Relaxed structures from a DFT study of Rh(CH2CHCH2)2 adsorbed on Rh(111) precovered with 3.8 N per nm²

They can include metastable forms and reference structures, such as a clean host or a free molecule. Learned potentials proposed many of the starting structures, and made any amorphous part.

A slab (N6Rh100), relaxed in rev-vdW-DF2 with the first 50 atoms held:
106
Lattice="13.4753 0 0 -6.7377 11.67 0 0 0 22.5" pbc="T T F"
Rh 0 1.556 6
Rh 2.695 1.556 6
Rh 5.39 1.556 6
Rh 8.085 1.556 6
Rh 10.78 1.556 6
Rh -1.347 3.89 6
Rh 1.348 3.89 6
Rh 4.043 3.89 6
Rh 6.738 3.89 6
Rh 9.433 3.89 6
Rh -2.695 6.224 6
Rh 0 6.224 6
Rh 2.695 6.224 6
Rh 5.39 6.224 6
Rh 8.085 6.224 6
Rh -4.043 8.558 6
Rh -1.347 8.558 6
Rh 1.348 8.558 6
Rh 4.043 8.558 6
Rh 6.738 8.558 6
Rh -5.39 10.892 6
Rh -2.695 10.892 6
Rh 0 10.892 6
Rh 2.695 10.892 6
Rh 5.39 10.892 6
Rh 1.348 0.778 8.2
Rh 4.043 0.778 8.2
Rh 6.738 0.778 8.2
Rh 9.433 0.778 8.2
Rh 12.128 0.778 8.2
Rh 0 3.112 8.2
Rh 2.695 3.112 8.2
Rh 5.39 3.112 8.2
Rh 8.085 3.112 8.2
Rh 10.78 3.112 8.2
Rh -1.347 5.446 8.2
Rh 1.348 5.446 8.2
Rh 4.043 5.446 8.2
Rh 6.738 5.446 8.2
Rh 9.433 5.446 8.2
Rh -2.695 7.78 8.2
Rh 0 7.78 8.2
Rh 2.695 7.78 8.2
Rh 5.39 7.78 8.2
Rh 8.085 7.78 8.2
Rh -4.043 10.114 8.2
Rh -1.347 10.114 8.2
Rh 1.348 10.114 8.2
Rh 4.043 10.114 8.2
Rh 6.738 10.114 8.2
Rh 5.393 0.001 10.326
Rh 9.437 2.332 10.324
Rh -0.002 4.665 10.326
Rh 6.734 7.005 10.324
Rh 2.693 9.341 10.325
Rh 6.732 11.668 10.322
Rh 2.693 0.009 10.38
Rh 8.087 0.001 10.392
Rh 10.78 0 10.4
Rh 1.335 2.33 10.372
Rh 4.043 2.324 10.356
Rh 6.746 2.328 10.37
Rh 12.127 2.332 10.393
Rh -2.69 4.662 10.377
Rh 2.687 4.672 10.357
Rh 5.397 4.674 10.357
Rh 8.078 4.66 10.38
Rh -1.346 6.989 10.36
Rh 1.356 7 10.38
Rh 4.045 7.014 10.37
Rh 9.423 7.008 10.362
Rh -2.687 9.343 10.359
Rh 0.002 9.345 10.378
Rh 5.389 9.338 10.391
Rh 8.076 9.333 10.378
Rh 2.703 1.599 12.521
Rh 4.041 3.893 12.539
Rh 6.694 3.878 12.522
Rh 2.722 6.195 12.521
Rh -2.742 6.25 12.538
Rh -1.354 8.505 12.535
Rh -3.997 8.585 12.537
Rh 0.004 1.565 12.61
Rh 5.381 1.619 12.615
Rh 8.071 1.563 12.609
Rh 10.786 1.561 12.62
Rh -1.347 3.902 12.611
Rh 1.404 3.861 12.615
Rh 9.438 3.953 12.614
Rh 5.335 6.193 12.614
Rh 8.127 6.203 12.61
Rh -0.004 6.275 12.612
Rh 1.284 8.537 12.616
Rh 4.047 8.547 12.61
Rh 6.738 8.548 12.612
Rh -5.341 10.85 12.616
Rh -2.737 10.868 12.611
Rh -0.009 10.891 12.612
Rh 2.682 10.895 12.618
Rh 5.39 10.889 12.617
N 5.357 0.026 13.648
N 0.04 4.685 13.646
N 9.422 2.366 13.665
N 6.734 6.955 13.651
N 2.674 9.308 13.663
N -6.701 11.662 13.665

A slab (N6Rh100), relaxed in rev-vdW-DF2 with the first 50 atoms held:
106
Lattice="13.4753 0 0 -6.7377 11.67 0 0 0 22.5" pbc="T T F"
Rh 0 1.556 6
Rh 2.695 1.556 6
Rh 5.39 1.556 6
Rh 8.085 1.556 6
Rh 10.78 1.556 6
Rh -1.347 3.89 6
Rh 1.348 3.89 6
Rh 4.043 3.89 6
Rh 6.738 3.89 6
Rh 9.433 3.89 6
Rh -2.695 6.224 6
Rh 0 6.224 6
Rh 2.695 6.224 6
Rh 5.39 6.224 6
Rh 8.085 6.224 6
Rh -4.043 8.558 6
Rh -1.347 8.558 6
Rh 1.348 8.558 6
Rh 4.043 8.558 6
Rh 6.738 8.558 6
Rh -5.39 10.892 6
Rh -2.695 10.892 6
Rh 0 10.892 6
Rh 2.695 10.892 6
Rh 5.39 10.892 6
Rh 1.348 0.778 8.2
Rh 4.043 0.778 8.2
Rh 6.738 0.778 8.2
Rh 9.433 0.778 8.2
Rh 12.128 0.778 8.2
Rh 0 3.112 8.2
Rh 2.695 3.112 8.2
Rh 5.39 3.112 8.2
Rh 8.085 3.112 8.2
Rh 10.78 3.112 8.2
Rh -1.347 5.446 8.2
Rh 1.348 5.446 8.2
Rh 4.043 5.446 8.2
Rh 6.738 5.446 8.2
Rh 9.433 5.446 8.2
Rh -2.695 7.78 8.2
Rh 0 7.78 8.2
Rh 2.695 7.78 8.2
Rh 5.39 7.78 8.2
Rh 8.085 7.78 8.2
Rh -4.043 10.114 8.2
Rh -1.347 10.114 8.2
Rh 1.348 10.114 8.2
Rh 4.043 10.114 8.2
Rh 6.738 10.114 8.2
Rh 5.391 0 10.328
Rh 1.347 2.334 10.325
Rh 9.432 2.333 10.325
Rh -1.347 7.003 10.325
Rh 6.737 7.003 10.328
Rh 2.69 9.339 10.318
Rh 0.005 0.006 10.358
Rh 2.698 0.01 10.376
Rh 8.083 0 10.393
Rh -1.349 2.341 10.373
Rh 4.036 2.327 10.376
Rh 6.747 2.325 10.372
Rh -2.695 4.668 10.374
Rh -0.007 4.666 10.373
Rh 2.693 4.661 10.358
Rh 5.398 4.674 10.353
Rh 8.08 4.662 10.38
Rh -4.04 7.01 10.38
Rh 1.349 7.011 10.379
Rh 4.041 7.009 10.377
Rh -2.682 9.333 10.372
Rh -0.001 9.338 10.393
Rh 5.383 9.334 10.377
Rh 8.083 9.326 10.353
Rh 4.035 11.664 10.379
Rh -1.35 3.891 12.511
Rh 4.084 3.922 12.531
Rh 6.697 3.873 12.521
Rh 2.693 6.17 12.548
Rh -4.048 8.601 12.521
Rh -5.397 10.841 12.531
Rh 5.436 10.921 12.548
Rh -0.043 1.53 12.611
Rh 10.819 1.523 12.617
Rh 2.698 1.554 12.604
Rh 5.374 1.62 12.621
Rh 8.083 1.563 12.61
Rh 1.348 3.94 12.611
Rh 9.428 3.944 12.613
Rh -2.744 6.201 12.613
Rh 0.048 6.207 12.617
Rh 5.342 6.211 12.62
Rh 8.107 6.212 12.614
Rh 4.064 8.546 12.599
Rh -1.355 8.556 12.61
Rh 1.334 8.552 12.608
Rh 6.725 8.606 12.62
Rh -2.759 10.874 12.621
Rh -0.012 10.899 12.618
Rh 2.693 10.907 12.608
N 1.328 2.346 13.642
N 5.35 0.023 13.654
N 9.454 2.351 13.656
N -1.351 6.975 13.656
N 6.727 7.008 13.653
N 2.712 9.326 13.654

A slab (N6Rh100), relaxed in rev-vdW-DF2 with the first 50 atoms held:
106
Lattice="13.4753 0 0 -6.7377 11.67 0 0 0 22.5" pbc="T T F"
Rh 0 1.556 6
Rh 2.695 1.556 6
Rh 5.39 1.556 6
Rh 8.085 1.556 6
Rh 10.78 1.556 6
Rh -1.347 3.89 6
Rh 1.348 3.89 6
Rh 4.043 3.89 6
Rh 6.738 3.89 6
Rh 9.433 3.89 6
Rh -2.695 6.224 6
Rh 0 6.224 6
Rh 2.695 6.224 6
Rh 5.39 6.224 6
Rh 8.085 6.224 6
Rh -4.043 8.558 6
Rh -1.347 8.558 6
Rh 1.348 8.558 6
Rh 4.043 8.558 6
Rh 6.738 8.558 6
Rh -5.39 10.892 6
Rh -2.695 10.892 6
Rh 0 10.892 6
Rh 2.695 10.892 6
Rh 5.39 10.892 6
Rh 1.348 0.778 8.2
Rh 4.043 0.778 8.2
Rh 6.738 0.778 8.2
Rh 9.433 0.778 8.2
Rh 12.128 0.778 8.2
Rh 0 3.112 8.2
Rh 2.695 3.112 8.2
Rh 5.39 3.112 8.2
Rh 8.085 3.112 8.2
Rh 10.78 3.112 8.2
Rh -1.347 5.446 8.2
Rh 1.348 5.446 8.2
Rh 4.043 5.446 8.2
Rh 6.738 5.446 8.2
Rh 9.433 5.446 8.2
Rh -2.695 7.78 8.2
Rh 0 7.78 8.2
Rh 2.695 7.78 8.2
Rh 5.39 7.78 8.2
Rh 8.085 7.78 8.2
Rh -4.043 10.114 8.2
Rh -1.347 10.114 8.2
Rh 1.348 10.114 8.2
Rh 4.043 10.114 8.2
Rh 6.738 10.114 8.2
Rh 8.08 0.003 10.324
Rh -1.345 2.333 10.341
Rh 4.045 2.336 10.323
Rh 8.083 4.669 10.323
Rh -1.352 7.005 10.324
Rh 4.047 7 10.325
Rh 8.085 9.333 10.323
Rh 5.392 0.009 10.37
Rh 10.769 0.003 10.358
Rh 1.36 2.34 10.363
Rh 6.738 2.335 10.391
Rh 9.42 2.333 10.379
Rh -2.7 4.68 10.379
Rh -0.008 4.677 10.358
Rh 2.703 4.665 10.374
Rh 5.391 4.67 10.398
Rh 1.35 7.009 10.373
Rh 6.737 7 10.398
Rh 9.432 7.001 10.391
Rh -2.701 9.33 10.37
Rh 0.004 9.333 10.374
Rh 2.69 9.331 10.373
Rh 5.396 9.33 10.374
Rh -4.033 11.665 10.381
Rh 6.739 11.656 10.363
Rh 0 1.556 12.535
Rh 10.829 1.577 12.52
Rh -1.341 3.838 12.52
Rh 1.297 3.908 12.538
Rh 1.347 8.558 12.509
Rh -2.668 10.876 12.532
Rh 5.35 10.927 12.538
Rh 2.625 1.539 12.61
Rh 5.393 1.552 12.607
Rh 8.091 1.552 12.61
Rh 9.505 3.848 12.623
Rh 4.026 3.896 12.61
Rh 6.737 3.888 12.616
Rh -2.688 6.221 12.61
Rh 0.042 6.187 12.607
Rh 2.648 6.19 12.614
Rh 5.383 6.228 12.619
Rh 8.087 6.226 12.616
Rh -4.038 8.557 12.607
Rh -1.358 8.61 12.619
Rh 4.048 8.616 12.614
Rh 6.724 8.569 12.61
Rh -0.05 10.875 12.619
Rh 2.748 10.874 12.607
Rh -5.41 10.961 12.61
N -1.308 7.011 13.649
N 1.359 11.631 13.649
N 4.009 2.313 13.651
N 8.128 4.643 13.66
N 4.005 7.024 13.654
N -5.389 9.376 13.651

A slab (N6Rh100), relaxed in rev-vdW-DF2 with the first 50 atoms held:
106
Lattice="13.4753 0 0 -6.7377 11.67 0 0 0 22.5" pbc="T T F"
Rh 0 1.556 6
Rh 2.695 1.556 6
Rh 5.39 1.556 6
Rh 8.085 1.556 6
Rh 10.78 1.556 6
Rh -1.347 3.89 6
Rh 1.348 3.89 6
Rh 4.043 3.89 6
Rh 6.738 3.89 6
Rh 9.433 3.89 6
Rh -2.695 6.224 6
Rh 0 6.224 6
Rh 2.695 6.224 6
Rh 5.39 6.224 6
Rh 8.085 6.224 6
Rh -4.043 8.558 6
Rh -1.347 8.558 6
Rh 1.348 8.558 6
Rh 4.043 8.558 6
Rh 6.738 8.558 6
Rh -5.39 10.892 6
Rh -2.695 10.892 6
Rh 0 10.892 6
Rh 2.695 10.892 6
Rh 5.39 10.892 6
Rh 1.348 0.778 8.2
Rh 4.043 0.778 8.2
Rh 6.738 0.778 8.2
Rh 9.433 0.778 8.2
Rh 12.128 0.778 8.2
Rh 0 3.112 8.2
Rh 2.695 3.112 8.2
Rh 5.39 3.112 8.2
Rh 8.085 3.112 8.2
Rh 10.78 3.112 8.2
Rh -1.347 5.446 8.2
Rh 1.348 5.446 8.2
Rh 4.043 5.446 8.2
Rh 6.738 5.446 8.2
Rh 9.433 5.446 8.2
Rh -2.695 7.78 8.2
Rh 0 7.78 8.2
Rh 2.695 7.78 8.2
Rh 5.39 7.78 8.2
Rh 8.085 7.78 8.2
Rh -4.043 10.114 8.2
Rh -1.347 10.114 8.2
Rh 1.348 10.114 8.2
Rh 4.043 10.114 8.2
Rh 6.738 10.114 8.2
Rh 8.086 0 10.318
Rh 4.043 2.334 10.345
Rh 0.002 4.667 10.327
Rh 8.082 4.667 10.328
Rh 4.042 7.006 10.32
Rh -2.696 9.339 10.328
Rh 6.734 11.668 10.32
Rh 10.782 0.011 10.381
Rh -1.341 2.333 10.366
Rh 1.338 2.33 10.379
Rh 6.746 2.33 10.378
Rh 9.423 2.333 10.369
Rh -2.695 4.676 10.373
Rh 2.694 4.678 10.379
Rh 5.391 4.678 10.377
Rh -4.039 7 10.373
Rh -1.354 6.997 10.373
Rh 1.351 6.997 10.366
Rh 6.733 6.995 10.367
Rh -5.387 9.343 10.367
Rh -0.004 9.345 10.369
Rh 2.686 9.329 10.381
Rh 5.397 9.332 10.38
Rh -4.051 11.664 10.377
Rh -1.34 11.665 10.378
Rh 2.73 1.582 12.537
Rh 5.348 1.58 12.54
Rh 10.778 1.605 12.532
Rh 4.037 3.846 12.537
Rh -2.699 6.226 12.506
Rh 1.304 8.535 12.532
Rh 6.772 8.538 12.531
Rh -0.002 1.571 12.6
Rh 8.078 1.57 12.598
Rh -1.382 3.865 12.615
Rh 1.394 3.863 12.62
Rh 6.688 3.869 12.618
Rh 9.462 3.86 12.616
Rh 2.681 6.217 12.6
Rh 5.398 6.214 12.597
Rh 0.005 6.266 12.615
Rh 8.07 6.269 12.618
Rh -4.089 8.549 12.618
Rh -1.307 8.547 12.616
Rh 4.041 8.606 12.611
Rh -5.378 10.89 12.597
Rh -2.701 10.945 12.618
Rh -0.016 10.891 12.598
Rh 2.733 10.87 12.606
Rh 5.347 10.869 12.611
N -0.002 4.669 13.644
N 8.089 4.67 13.644
N 4.04 7.01 13.648
N -2.695 9.332 13.645
N 1.355 11.665 13.648
N 6.73 11.668 13.648

A slab (C6H10N6Rh101), relaxed in rev-vdW-DF2 with the first 50 atoms held:
123
Lattice="13.4753 0 0 -6.7377 11.67 0 0 0 25" pbc="T T F"
Rh 0 1.556 6
Rh 2.695 1.556 6
Rh 5.39 1.556 6
Rh 8.085 1.556 6
Rh 10.78 1.556 6
Rh -1.347 3.89 6
Rh 1.348 3.89 6
Rh 4.043 3.89 6
Rh 6.738 3.89 6
Rh 9.433 3.89 6
Rh -2.695 6.224 6
Rh 0 6.224 6
Rh 2.695 6.224 6
Rh 5.39 6.224 6
Rh 8.085 6.224 6
Rh -4.043 8.558 6
Rh -1.347 8.558 6
Rh 1.348 8.558 6
Rh 4.043 8.558 6
Rh 6.738 8.558 6
Rh -5.39 10.892 6
Rh -2.695 10.892 6
Rh 0 10.892 6
Rh 2.695 10.892 6
Rh 5.39 10.892 6
Rh 1.348 0.778 8.2
Rh 4.043 0.778 8.2
Rh 6.738 0.778 8.2
Rh 9.433 0.778 8.2
Rh 12.128 0.778 8.2
Rh 0 3.112 8.2
Rh 2.695 3.112 8.2
Rh 5.39 3.112 8.2
Rh 8.085 3.112 8.2
Rh 10.78 3.112 8.2
Rh -1.347 5.446 8.2
Rh 1.348 5.446 8.2
Rh 4.043 5.446 8.2
Rh 6.738 5.446 8.2
Rh 9.433 5.446 8.2
Rh -2.695 7.78 8.2
Rh 0 7.78 8.2
Rh 2.695 7.78 8.2
Rh 5.39 7.78 8.2
Rh 8.085 7.78 8.2
Rh -4.043 10.114 8.2
Rh -1.347 10.114 8.2
Rh 1.348 10.114 8.2
Rh 4.043 10.114 8.2
Rh 6.738 10.114 8.2
Rh 1.35 2.338 10.324
Rh 5.392 4.669 10.329
Rh 8.077 4.667 10.335
Rh -1.347 7.005 10.32
Rh 8.085 9.332 10.322
Rh -1.35 11.668 10.321
Rh 2.693 0.004 10.393
Rh 10.774 -0.001 10.368
Rh -1.346 2.331 10.365
Rh 4.044 2.335 10.389
Rh 6.744 2.339 10.403
Rh 9.427 2.331 10.359
Rh -2.694 4.675 10.363
Rh -0.007 4.663 10.374
Rh 2.698 4.687 10.393
Rh -4.045 7.005 10.388
Rh 1.35 7.015 10.393
Rh 4.03 6.996 10.387
Rh 6.737 6.986 10.383
Rh -2.698 9.335 10.391
Rh -0.003 9.335 10.379
Rh 5.395 9.342 10.368
Rh 2.699 9.351 10.352
Rh 1.351 11.666 10.374
Rh 6.739 11.664 10.37
Rh 8.102 1.542 12.507
Rh -1.375 3.856 12.516
Rh 1.345 8.583 12.524
Rh 4.096 8.553 12.53
Rh 5.358 10.889 12.521
Rh -0.065 1.519 12.599
Rh 10.783 1.523 12.635
Rh 2.681 1.556 12.612
Rh 5.384 1.557 12.612
Rh 9.513 3.84 12.603
Rh 1.338 3.934 12.606
Rh 4.02 3.886 12.587
Rh -2.703 6.215 12.603
Rh 0.043 6.198 12.604
Rh 8.11 6.217 12.607
Rh 5.341 6.269 12.615
Rh 6.685 8.526 12.614
Rh -4.043 8.552 12.611
Rh -1.351 8.558 12.613
Rh -5.41 10.895 12.609
Rh -2.71 10.891 12.613
Rh 0.044 10.853 12.609
Rh 6.738 3.872 12.718
Rh 2.686 10.903 12.734
Rh 2.627 6.265 12.8
N 1.293 2.337 13.645
N 5.28 4.723 13.699
N 8.24 4.683 13.691
N -1.327 6.97 13.663
N 8.059 9.322 13.668
N -1.319 11.647 13.665
Rh 2.681 8.9 14.587
H 8.402 0.648 14.743
C 10.534 1.041 14.668
C 9.38 0.128 14.756
C 2.498 5.923 14.905
H 3.027 4.963 14.99
H 11.471 0.615 15.054
H 10.344 2.044 15.082
H 1.435 5.827 15.162
C 3.171 7.004 15.618
H 4.265 6.951 15.664
C 2.657 10.654 15.678
H 1.745 10.565 16.289
H 3.572 10.589 16.29
C 2.497 7.908 16.467
H 1.427 7.773 16.661
H 3.057 8.438 17.241

A slab (C6H10N6Rh101), relaxed in rev-vdW-DF2 with the first 50 atoms held:
123
Lattice="13.4753 0 0 -6.7377 11.67 0 0 0 25" pbc="T T F"
Rh 0 1.556 6
Rh 2.695 1.556 6
Rh 5.39 1.556 6
Rh 8.085 1.556 6
Rh 10.78 1.556 6
Rh -1.347 3.89 6
Rh 1.348 3.89 6
Rh 4.043 3.89 6
Rh 6.738 3.89 6
Rh 9.433 3.89 6
Rh -2.695 6.224 6
Rh 0 6.224 6
Rh 2.695 6.224 6
Rh 5.39 6.224 6
Rh 8.085 6.224 6
Rh -4.043 8.558 6
Rh -1.347 8.558 6
Rh 1.348 8.558 6
Rh 4.043 8.558 6
Rh 6.738 8.558 6
Rh -5.39 10.892 6
Rh -2.695 10.892 6
Rh 0 10.892 6
Rh 2.695 10.892 6
Rh 5.39 10.892 6
Rh 1.348 0.778 8.2
Rh 4.043 0.778 8.2
Rh 6.738 0.778 8.2
Rh 9.433 0.778 8.2
Rh 12.128 0.778 8.2
Rh 0 3.112 8.2
Rh 2.695 3.112 8.2
Rh 5.39 3.112 8.2
Rh 8.085 3.112 8.2
Rh 10.78 3.112 8.2
Rh -1.347 5.446 8.2
Rh 1.348 5.446 8.2
Rh 4.043 5.446 8.2
Rh 6.738 5.446 8.2
Rh 9.433 5.446 8.2
Rh -2.695 7.78 8.2
Rh 0 7.78 8.2
Rh 2.695 7.78 8.2
Rh 5.39 7.78 8.2
Rh 8.085 7.78 8.2
Rh -4.043 10.114 8.2
Rh -1.347 10.114 8.2
Rh 1.348 10.114 8.2
Rh 4.043 10.114 8.2
Rh 6.738 10.114 8.2
Rh 4.043 2.334 10.315
Rh 12.122 2.335 10.32
Rh 8.085 4.667 10.314
Rh 1.341 7.008 10.326
Rh 5.39 9.339 10.32
Rh 1.341 11.667 10.317
Rh 2.713 0.001 10.376
Rh 5.381 0.009 10.388
Rh 10.78 0.001 10.393
Rh 1.343 2.344 10.371
Rh 6.736 2.332 10.384
Rh 9.434 2.33 10.389
Rh 0.001 4.677 10.38
Rh 2.685 4.668 10.37
Rh 5.392 4.666 10.364
Rh 10.776 4.658 10.361
Rh -4.039 7 10.364
Rh -1.336 7.017 10.376
Rh 4.039 7.013 10.37
Rh 6.727 6.997 10.378
Rh -5.384 9.34 10.383
Rh -2.69 9.342 10.395
Rh -0.005 9.324 10.397
Rh 2.692 9.338 10.389
Rh 6.739 11.664 10.379
Rh 1.337 3.9 12.506
Rh -2.685 6.213 12.488
Rh 5.351 6.207 12.53
Rh -5.36 10.921 12.531
Rh 0.038 1.524 12.62
Rh 2.643 1.551 12.584
Rh 5.379 1.579 12.587
Rh 8.076 1.573 12.611
Rh 10.785 1.567 12.618
Rh -1.359 3.943 12.604
Rh 4.039 3.949 12.615
Rh 6.724 3.896 12.601
Rh 9.432 3.897 12.595
Rh 2.737 6.211 12.618
Rh 8.082 6.279 12.606
Rh -4.051 8.517 12.587
Rh 6.803 8.54 12.616
Rh 1.351 8.551 12.594
Rh 4.047 8.561 12.61
Rh -0.025 10.893 12.559
Rh 2.705 10.889 12.616
Rh 5.399 10.896 12.612
Rh -0.059 6.215 12.662
Rh -2.722 10.869 12.734
Rh -1.384 8.604 12.753
N -1.313 2.359 13.668
N 3.999 2.357 13.652
N 8.065 4.701 13.667
N 1.357 6.979 13.675
N 5.43 9.316 13.669
N 1.336 11.667 13.663
Rh -2.425 7.27 14.729
C -1.284 9.325 14.754
C -1.919 10.66 14.757
C -3.321 10.855 14.82
H -0.211 9.34 14.996
H -3.97 9.996 15.022
H -1.27 11.511 14.993
H 3.034 0.155 15.143
H 9.889 4.863 15.209
H -1.749 8.712 15.627
C -2.724 5.333 15.687
H 8.617 6.967 15.739
H -1.828 4.712 15.764
C -3.952 7.322 16.238
C -2.926 6.402 16.593
H -4.059 8.251 16.804
H -2.208 6.627 17.387

A slab (C6H10N6Rh101), relaxed in rev-vdW-DF2 with the first 50 atoms held:
123
Lattice="13.4753 0 0 -6.7377 11.67 0 0 0 25" pbc="T T F"
Rh 0 1.556 6
Rh 2.695 1.556 6
Rh 5.39 1.556 6
Rh 8.085 1.556 6
Rh 10.78 1.556 6
Rh -1.347 3.89 6
Rh 1.348 3.89 6
Rh 4.043 3.89 6
Rh 6.738 3.89 6
Rh 9.433 3.89 6
Rh -2.695 6.224 6
Rh 0 6.224 6
Rh 2.695 6.224 6
Rh 5.39 6.224 6
Rh 8.085 6.224 6
Rh -4.043 8.558 6
Rh -1.347 8.558 6
Rh 1.348 8.558 6
Rh 4.043 8.558 6
Rh 6.738 8.558 6
Rh -5.39 10.892 6
Rh -2.695 10.892 6
Rh 0 10.892 6
Rh 2.695 10.892 6
Rh 5.39 10.892 6
Rh 1.348 0.778 8.2
Rh 4.043 0.778 8.2
Rh 6.738 0.778 8.2
Rh 9.433 0.778 8.2
Rh 12.128 0.778 8.2
Rh 0 3.112 8.2
Rh 2.695 3.112 8.2
Rh 5.39 3.112 8.2
Rh 8.085 3.112 8.2
Rh 10.78 3.112 8.2
Rh -1.347 5.446 8.2
Rh 1.348 5.446 8.2
Rh 4.043 5.446 8.2
Rh 6.738 5.446 8.2
Rh 9.433 5.446 8.2
Rh -2.695 7.78 8.2
Rh 0 7.78 8.2
Rh 2.695 7.78 8.2
Rh 5.39 7.78 8.2
Rh 8.085 7.78 8.2
Rh -4.043 10.114 8.2
Rh -1.347 10.114 8.2
Rh 1.348 10.114 8.2
Rh 4.043 10.114 8.2
Rh 6.738 10.114 8.2
Rh 13.47 0 10.318
Rh 9.435 2.341 10.321
Rh -0.002 4.672 10.319
Rh 6.739 7.004 10.321
Rh 2.693 9.344 10.321
Rh -1.347 11.668 10.321
Rh 2.692 0.009 10.377
Rh 10.78 0.002 10.397
Rh -1.348 2.347 10.397
Rh 1.333 2.333 10.369
Rh 4.042 2.324 10.355
Rh 6.745 2.324 10.371
Rh -2.687 4.691 10.43
Rh 2.69 4.672 10.353
Rh 5.401 4.673 10.356
Rh 8.084 4.664 10.377
Rh -4.042 7.005 10.383
Rh -1.353 6.983 10.373
Rh 1.357 7.002 10.375
Rh 4.047 7.016 10.368
Rh -2.685 9.341 10.352
Rh -0.006 9.335 10.379
Rh 5.391 9.339 10.389
Rh 8.086 9.328 10.385
Rh 1.344 11.668 10.394
Rh 2.7 1.597 12.517
Rh 4.04 3.89 12.536
Rh 6.691 3.869 12.518
Rh 2.719 6.193 12.515
Rh -1.339 8.513 12.521
Rh -4.022 8.604 12.534
Rh 8.058 1.548 12.604
Rh 10.785 1.55 12.59
Rh 0.001 1.562 12.612
Rh 5.377 1.614 12.614
Rh -1.332 3.905 12.645
Rh 1.407 3.858 12.608
Rh 9.415 3.937 12.614
Rh 5.325 6.192 12.615
Rh 8.098 6.197 12.589
Rh 0.006 6.265 12.59
Rh 1.288 8.538 12.615
Rh 4.043 8.549 12.61
Rh 6.728 8.547 12.613
Rh -5.351 10.861 12.619
Rh -2.742 10.879 12.606
Rh -0.017 10.887 12.609
Rh 2.681 10.895 12.618
Rh 5.392 10.888 12.616
Rh -2.768 6.256 12.822
N 5.354 0.022 13.656
N 9.4 2.33 13.715
N 0.095 4.708 13.666
N 6.723 6.955 13.654
N 2.674 9.31 13.672
N -6.709 11.664 13.685
C -2.726 7.393 14.666
H -3.484 8.192 14.757
Rh 10.805 3.176 14.858
C -3.161 6.072 15.001
H -1.719 7.711 14.965
H 9.232 5.949 15.13
H -0.218 2.047 15.649
C -2.333 5.091 15.709
H -1.258 5.315 15.67
H 11.157 0.719 15.915
C -1.072 2.5 16.155
C 11.219 1.73 16.331
H 9.088 1.884 16.716
H -2.676 4.975 16.748
C 10.05 2.398 16.773
H -0.84 3.314 16.845
H 10.114 3.21 17.498

A slab (C6H10N6Rh101), relaxed in rev-vdW-DF2 with the first 50 atoms held:
123
Lattice="13.4753 0 0 -6.7377 11.67 0 0 0 25" pbc="T T F"
Rh 0 1.556 6
Rh 2.695 1.556 6
Rh 5.39 1.556 6
Rh 8.085 1.556 6
Rh 10.78 1.556 6
Rh -1.347 3.89 6
Rh 1.348 3.89 6
Rh 4.043 3.89 6
Rh 6.738 3.89 6
Rh 9.433 3.89 6
Rh -2.695 6.224 6
Rh 0 6.224 6
Rh 2.695 6.224 6
Rh 5.39 6.224 6
Rh 8.085 6.224 6
Rh -4.043 8.558 6
Rh -1.347 8.558 6
Rh 1.348 8.558 6
Rh 4.043 8.558 6
Rh 6.738 8.558 6
Rh -5.39 10.892 6
Rh -2.695 10.892 6
Rh 0 10.892 6
Rh 2.695 10.892 6
Rh 5.39 10.892 6
Rh 1.348 0.778 8.2
Rh 4.043 0.778 8.2
Rh 6.738 0.778 8.2
Rh 9.433 0.778 8.2
Rh 12.128 0.778 8.2
Rh 0 3.112 8.2
Rh 2.695 3.112 8.2
Rh 5.39 3.112 8.2
Rh 8.085 3.112 8.2
Rh 10.78 3.112 8.2
Rh -1.347 5.446 8.2
Rh 1.348 5.446 8.2
Rh 4.043 5.446 8.2
Rh 6.738 5.446 8.2
Rh 9.433 5.446 8.2
Rh -2.695 7.78 8.2
Rh 0 7.78 8.2
Rh 2.695 7.78 8.2
Rh 5.39 7.78 8.2
Rh 8.085 7.78 8.2
Rh -4.043 10.114 8.2
Rh -1.347 10.114 8.2
Rh 1.348 10.114 8.2
Rh 4.043 10.114 8.2
Rh 6.738 10.114 8.2
Rh 4.036 2.343 10.326
Rh 0.002 4.665 10.324
Rh 8.077 4.674 10.335
Rh 6.738 6.997 10.333
Rh -2.7 9.335 10.319
Rh 1.36 11.658 10.35
Rh 6.737 11.668 10.319
Rh 2.696 0.005 10.393
Rh 10.782 0.008 10.386
Rh 1.345 2.338 10.393
Rh 6.734 2.337 10.377
Rh 9.427 2.33 10.358
Rh 12.125 2.32 10.388
Rh -2.695 4.667 10.368
Rh 2.685 4.685 10.402
Rh 5.401 4.674 10.381
Rh -1.355 6.994 10.373
Rh 1.356 6.997 10.392
Rh 4.036 7.014 10.385
Rh 9.424 6.995 10.395
Rh -5.387 9.333 10.383
Rh -0.002 9.333 10.366
Rh 5.394 9.339 10.374
Rh 2.694 9.352 10.354
Rh -1.355 11.665 10.375
Rh 8.053 1.498 12.5
Rh -2.701 6.207 12.514
Rh 1.297 8.556 12.548
Rh 4.045 8.583 12.507
Rh 0.021 10.894 12.515
Rh 5.438 1.517 12.618
Rh 10.731 1.542 12.631
Rh -0.007 1.556 12.602
Rh 2.695 1.566 12.614
Rh -1.392 3.842 12.617
Rh 9.483 3.839 12.597
Rh 1.341 3.893 12.599
Rh 4.036 3.942 12.612
Rh 6.744 3.854 12.605
Rh 5.32 6.234 12.613
Rh -0.002 6.271 12.601
Rh -4.052 8.547 12.604
Rh -1.299 8.532 12.609
Rh 6.73 8.575 12.603
Rh -5.377 10.884 12.609
Rh -2.691 10.89 12.614
Rh 5.335 10.858 12.601
Rh 8.091 6.222 12.725
Rh 2.679 10.902 12.734
Rh 2.731 6.269 12.796
N -0.034 4.683 13.646
N 4.078 2.341 13.655
N 8.122 4.513 13.698
N 6.619 7.058 13.706
N -2.673 9.309 13.665
N 6.713 11.647 13.651
Rh 2.679 8.907 14.594
C 10.43 1.149 14.675
C 9.358 0.141 14.764
H 8.341 0.578 14.758
C 2.776 5.925 14.899
H 3.407 5.024 14.974
H 11.395 0.822 15.085
H 10.136 2.142 15.051
H 1.735 5.71 15.17
C 3.347 7.066 15.61
H 4.441 7.126 15.642
C 2.732 10.663 15.675
H 3.692 10.613 16.213
H 1.872 10.557 16.356
C 2.595 7.891 16.473
H 1.544 7.651 16.669
H 3.104 8.467 17.248
